DFT results

The initial uptake of HfCl4 after the inhibitor ethanol (100 Pa; a full layer wherever it stays) on bare Cu(111) versus hydroxylated monoclinic ZrO2(-111), with 4.5 bridging OH per nm² (precursor at 10 Pa) was studied in transition-state theory on r2SCAN+rVV10 (no better than guessing on published processes) (remark: this method missed its lab check on sticking probabilities; first steps on ideal surfaces, not a film's selectivity; the limits are for a further step that takes 1 s or no time; this approach missed its lab check on selectivity; uptake on ZrO2 is rough), where its lower bound on the base-10 logarithm of the uptake rate on Cu(111) relative to ZrO2 at 150 °C equals -3.0 and its upper limit of log10(R_Cu(111)/R_ZrO2) for uptake at 150 °C equals 0.0.